[B2GP-PLYP-D3(BJ)//ωB97X-D3(BJ)] gas-phase dissociative ionization e⁻ + Co(acac)(CO) → Co(CO) + acac⁺ (rearranged) + 2 e⁻, acac: acetylacetonato (remark: not checked against measurements): thermochemical threshold E_th(0 K) = 13.25 eV
[B2GP-PLYP-D3(BJ)//ωB97X-D3(BJ)] the gas-phase dissociative electron attachment e⁻ + Cr(CO)4(N2) → Cr(CO)3(N2)⁻ + CO (remark: not checked against measurements; the double hybrid and the other functionals disagree; spin-contaminated): thermochemical threshold E_th(0 K) = 1.31 eV
[B2GP-PLYP-D3(BJ)//ωB97X-D3(BJ)] gas-phase dissociative ionization e⁻ + TiCl2(NMe2)2 → TiCl2(NMe2) + NMe2⁺ (rearranged) + 2 e⁻ (remark: not checked against measurements): thermochemical threshold E_th(0 K) = 9.16 eV
[PBE0-D3(BJ)//ωB97X-D3(BJ)] gas-phase dissociative ionization e⁻ + GaMe2(hmds) → GaMe2⁺ + hmds + 2 e⁻, hmds: bis(trimethylsilyl)amido (remark: not checked against measurements): thermochemical threshold E_th(0 K) = 9.91 eV
[B2GP-PLYP-D3(BJ)//ωB97X-D3(BJ)] gas-phase dissociative electron attachment e⁻ + P(SiMe3)Cl2 → PCl2 + SiMe3⁻ (remark: not checked against measurements): thermochemical threshold E_th(0 K) = 2.13 eV
[ωB97M-V//ωB97X-D3(BJ)] gas-phase dissociative electron attachment e⁻ + MgCp(NHtBu) → Mg(NHtBu) + Cp⁻ (remark: not checked against measurements): thermochemical threshold E_th(0 K) = 1.89 eV
[PBE0-D3(BJ)//ωB97X-D3(BJ)] the gas-phase dissociative ionization e⁻ + WCl5(OtBu) → WCl4(OtBu)⁺ + Cl + 2 e⁻ (remark: not checked against measurements): thermochemical threshold E_th(0 K) = 10.07 eV
[ωB97M-V//ωB97X-D3(BJ)] gas-phase ion-pair formation e⁻ + PtCpMe3 → PtMe3⁺ + Cp⁻ + e⁻ (remark: not checked against measurements): thermochemical threshold E_th(0 K) = 8.05 eV
[ωB97M-V//ωB97X-D3(BJ)] gas-phase dissociative ionization e⁻ + As(OH)(OiPr)2 → As(OiPr)2⁺ + OH + 2 e⁻ (remark: not checked against measurements): thermochemical threshold E_th(0 K) = 10.46 eV
[ωB97M-V//ωB97X-D3(BJ)] ionizing electron–PH2(NiPr2) collision in the gas phase that yields the PH2 cation, a neutral NiPr2 fragment and 2 free electrons (remark: not checked against measurements): thermochemical threshold E_th(0 K) = 12.45 eV
[CCSD(T)//ωB97X-D3(BJ)] ionizing electron–Mo(CO)3(PH3) collision in the gas phase that yields the Mo(CO)3 cation, a neutral PH3 fragment and 2 free electrons (remark: not checked against measurements): thermochemical threshold E_th(0 K) = 9.37 eV
[r2SCAN-D4//ωB97X-D3(BJ)] gas-phase electron-impact dissociation of the THF adduct WOCl4(THF) into the ion pair WOCl3(THF)⁺/Cl⁻, thf: tetrahydrofuran (remark: not checked against measurements): thermochemical threshold E_th(0 K) = 6.40 eV
[CCSD(T)//ωB97X-D3(BJ)] the gas-phase dissociative ionization e⁻ + HfCl3(OAc) → HfCl2(OAc) + Cl⁺ + 2 e⁻ (remark: not checked against measurements): thermochemical threshold E_th(0 K) = 18.11 eV
[B2GP-PLYP-D3(BJ)//ωB97X-D3(BJ)] gas-phase dissociative ionization e⁻ + YCl2(OSiMe3) → YCl2⁺ + OSiMe3 + 2 e⁻ (remark: not checked against measurements): thermochemical threshold E_th(0 K) = 12.49 eV
[PBE0-D3(BJ)//ωB97X-D3(BJ)] the gas-phase dissociative electron attachment e⁻ + SbCl2(OSiMe3) → SbCl2 + OSiMe3⁻ (remark: not checked against measurements): thermochemical threshold E_th(0 K) = 0.99 eV
[ωB97M-V//ωB97X-D3(BJ)] the gas-phase dissociative ionization e⁻ + Ru(vtms)(CO)3 → Ru(vtms)(CO)2 + CO⁺ + 2 e⁻, vtms: vinyltrimethylsilane (remark: not checked against measurements): thermochemical threshold E_th(0 K) = 15.60 eV
[ωB97M-V//ωB97X-D3(BJ)] the gas-phase dissociative electron attachment e⁻ + Co(acac)(CO) → Co(acac)⁻ + CO, acac: acetylacetonato (remark: not checked against measurements): thermochemical threshold E_th(0 K) = 1.27 eV
[B2GP-PLYP-D3(BJ)//ωB97X-D3(BJ)] the gas-phase dissociative electron attachment e⁻ + SbH(iPr)2 → Sb(iPr)2 + H⁻ (remark: not checked against measurements): thermochemical threshold E_th(0 K) = 2.24 eV
[PBE0-D3(BJ)//ωB97X-D3(BJ)] ScCl2⁻ + t-Bu channel of dissociative electron attachment to gas-phase Sc(tBu)Cl2 (remark: not checked against measurements): thermochemical threshold E_th(0 K) = 1.11 eV
[PBE0-D3(BJ)//ωB97X-D3(BJ)] ScCl3⁻ formation by DEA to ScCl3(py) with loss of pyridine in the gas phase, py: pyridine (remark: not checked against measurements): thermochemical threshold E_th(0 K) = -0.14 eV
[PBE0-D3(BJ)//ωB97X-D3(BJ)] gas-phase dissociative ionization e⁻ + NiMe2(tmeda) → NiMe2 + tmeda⁺ + 2 e⁻, tmeda: tetramethylethylenediamine (remark: not checked against measurements; a ground state's spin is unsure): thermochemical threshold E_th(0 K) = 8.43 eV
[ωB97M-V//ωB97X-D3(BJ)] gas-phase dissociative ionization e⁻ + Zr(NMe2)(OH) → Zr(OH) + NMe2⁺ (rearranged) + 2 e⁻ (remark: not checked against measurements; a ground state's spin is unsure; spin-contaminated): thermochemical threshold E_th(0 K) = 9.43 eV
[CCSD(T)//ωB97X-D3(BJ)] fragmentation of an isolated Co(CO)3(NO) molecule into Co(CO)2(NO)⁻ and CO upon electron attachment (remark: not checked against measurements; some of this molecule's thresholds have a large triples correction): thermochemical threshold E_th(0 K) = -0.09 eV
[r2SCAN-D4//ωB97X-D3(BJ)] the gas-phase ion-pair formation e⁻ + CoCp(C2Me2)(CO) → Co(C2Me2)(CO)⁺ + Cp⁻ + e⁻, C2Me2: 2-butyne (remark: not checked against measurements): thermochemical threshold E_th(0 K) = 8.03 eV